DFT-PBEsol run on rutile NiF2 (P4_2/mnm) (remark: without LO-TO splitting) finished: maximum zone-center phonon frequency (no LO-TO splitting) = 494 cm⁻¹
AM05 run on Cu2NCl (P3m1) finished: calculated band gap = 0.00 eV
Stillinger-Weber (force field) run on Cd2Hg2S3Te (P3m1) finished: isotropic shear modulus μ (Hill approximation) = 25.38 GPa, modulus of elasticity (Hill average) = 66.54 GPa, elastic modulus C11 = 93.08 GPa, elastic modulus C12 = 43.02 GPa, elastic modulus C13 = 39.11 GPa, elastic modulus C33 = 99.53 GPa
DFT-PBE run on SiSn (Pmm2) finished: volume = 27.6 Å³/atom